{"formula": "initially bare diamond(100), with symmetric dimers (2×1), after adsorbing 19.8 F per nm²", "case": "1.01 nm² cell", "xc": "r²SCAN+rVV10", "remark": "a rebuilt layer, which a real surface needn't reach; from a provisional projection; r2SCAN+rVV10's magnetism here may be an artefact; this coverage is unstable against its neighbours, or a lower structure was missed", "mean F-C ICOHP for added F bonded to 1 C [eV]": -13.21, "mean F-C bond order (ICOBI) for added F bonded to 1 C": 0.92}
{"formula": "ZnInGaO4", "sg": "R3m", "case": "Zr on Ga's site, ordered model, charge +1, no free-carrier scattering, 1e20 defects/cm³", "xc": "PBEsol (partly with r²SCAN force constants) + T-matrix and Boltzmann transport", "remark": "the same calculation in r2SCAN missed its lab check on dopants that give free carriers; the defect's scattering is probably a little low; the real, disordered material conducts heat much less well", "κ_lat perpendicular to c at 300 K [W/m·K]": 24.1, "κph(300 K) along c [W/m·K]": 18.0}
{"formula": "SiO2 (amorphous, low density)", "case": "one H2O molecule, single-cell bottleneck, center-to-nearest-atom distance 3.04 Å in the pristine glass, closest approach 2.51 Å between H and O, evaluated at the transition state", "xc": "r²SCAN+rVV10", "remark": "the glass is a bond-switching model; one of the path's saddles is unconfirmed, so the barrier may be too low; a lower path may be missing", "QTAIM charge of the molecule [e]": -0.01, "internuclear distance of the longest bond in the molecule [Å]": 0.966, "greatest distance moved by any atom of the glass [Å]": 0.13, "host strain energy [eV]": 0.02}
{"formula": "an isolated pair of neutral Ni and Pb atoms", "case": "lowest electronic state found, classical scattering by the repulsive part of the potential, Pb striking Ni at rest, by laboratory energy", "xc": "scalar-relativistic r²SCAN", "remark": "not checked against measurements", "Sn(E = 453 eV) [eV Å²]": 731, "Sn(E = 1359 eV) [eV Å²]": 1420, "Sn(E = 4530 eV) [eV Å²]": 2650, "Sn(E = 13591 eV) [eV Å²]": 4410}
{"formula": "amorphous oxide with a metal composition of In:Ga:Zn = 2:2:1", "case": "In atom (bonded to 6 O; 2.46 Å from the defect) at interstitial H (charge +1; as a hydroxyl; nearest metals Ga at 2.4 Å, In at 2.5 Å, Ga at 2.5 Å, Zn at 2.6 Å and Ga at 2.9 Å)", "xc": "r²SCAN", "remark": "not checked against measurements; a learned potential made the glass; without the cell's charged background, about 0.2 eV higher per unit of positive charge; with the core hole its sign may differ", "initial-state In 1s binding energy relative to the average for indium in the defect-free film [eV]": -0.11, "initial-state chemical shift of the In 1s XPS binding energy from the same atom's defect-free value [eV]": 0.23}
{"formula": "In-substituted wurtzite GaN (16.7% cation-site substitution)", "case": "film orientation (0001), -1% biaxial strain, Ga40In8N48 simulation cell, one quasi-random structure", "xc": "r²SCAN+rVV10", "mean atomic charge of Ga from Bader analysis [e]": 1.66, "mean atomic charge of In from Bader analysis [e]": 1.57, "mean atomic charge of N from Bader analysis [e]": -1.65}
{"formula": "amorphous oxide with a metal composition of In:Ga:Zn = 5:1:6", "case": "In atom (with a share of the trapped electrons; neighbours O at 2.12, 2.13 and 2.28 Å; nearest metal Zn at 2.59 Å; 2.67 Å from the defect) at interstitial H (charge -1; as a hydroxyl; nearest metals In at 2.6 Å, Zn at 2.6 Å, In at 2.7 Å, Zn at 2.7 Å and In at 2.8 Å)", "xc": "r²SCAN", "remark": "such values missed their lab check, which had only other elements; a learned potential made the glass; the structure isn't a minimum in HSE06; it may ionize in a larger cell; metals trap two of the electrons, and in HSE06 such forms are almost never as stable as charge +1", "C_Q(¹¹⁵In) [MHz]": -326, "asymmetry parameter η of the electric field gradient tensor": 0.79}
{"formula": "Pt (111), bare", "case": "reaction MoCl5 → MoCl4* + Cl* at a full inhibitor layer of aniline (bound by aniline → aniline*; 1.8 per nm²), less one molecule per cell,, 1.67 nm² surface unit cell", "xc": "rev-vdW-DF2//r²SCAN+rVV10", "remark": "not checked against measurements", "ΔE‡ relative to the separated reactants [eV]": -2.88, "ΔE‡ (from the adsorbed state) [eV]": 0.08, "change in transition-state energy on inhibition, inhibited minus uninhibited, most favourable site on each surface [eV]": -0.52}
{"formula": "the gas-phase reaction NbF4(NEt2) → NbF4 + NEt2", "xc": "a collision-limit estimate on CCSD(T)//PBE0-D3(BJ)", "remark": "not checked against measurements", "log10 of an upper bound on the high-pressure rate constant in s⁻¹ at 200 °C": -14.7, "log10 of an upper bound on the high-pressure rate constant in s⁻¹ at 300 °C": -8.6, "log10 of an upper bound on the high-pressure rate constant in s⁻¹ at 400 °C": -4.4}
{"formula": "loss of one H atom from adsorbed SiH2Br2 to the surface, forming SiHBr2* and H*, on Si-terminated MoSi2(112) in the tetragonal phase", "xc": "optB88-vdW//rev-vdW-DF2", "remark": "not checked against measurements", "reaction energy relative to isolated adsorbed species, without coadsorbate interactions [eV]": -1.20}
{"formula": "(2×2) phase of fcc-site O on Ir(111) at 1/4 ML coverage", "case": "C atom (bonded to H, 2 C and Ir, and to Ir of the surface) of intact adsorbed (1,3-cyclohexadiene)(methylcyclopentadienyl)iridium, surface coverage 0.98 nm⁻²", "xc": "PBEsol ΔSCF on r²SCAN+rVV10 geometries", "remark": "its lab check passed, but had no case like this", "C 1s binding energy (referenced to the Fermi level, calibrated to one measured line) [eV]": 285.16}
{"formula": "m-ZrO2(-111) hydroxylated with 4.5 bridging OH nm⁻²", "case": "reaction O-H* + HfCl4 → O-HfCl3* + HCl at a full inhibitor layer of butanethiol (bound by BuSH + OH* → C4H9S* + H2O; 3.0 per nm²), less one molecule per cell,, A = 1.33 nm², P = 10 Pa", "xc": "transition-state theory on rev-vdW-DF2//r²SCAN+rVV10", "remark": "not checked against measurements; from a constrained structure, not a true saddle; the products lie above the transition state; with estimated vibrations", "log10 of the site-normalised net rate (s⁻¹) at 150 °C, parallel reactions not considered": 2.0, "log10 of the site-normalised net rate (s⁻¹) at 250 °C, parallel reactions not considered": 4.0, "log10 of the site-normalised net rate (s⁻¹) at 350 °C, parallel reactions not considered": 4.1}